compound; functional; remark; result
(305) symmetric tilt grain boundary with tilt axis [010] in C11b WSi2; DFT (r2SCAN); "not checked against measurements; a lower structure may exist"; "grain boundary energy 2.106 J/m²; excess volume per area 0.25 Å"
Σ39 (111) twist grain boundary in fcc Cu; RPBE; the same calculation in r2SCAN missed its lab check; grain boundary energy 0.336 J/m²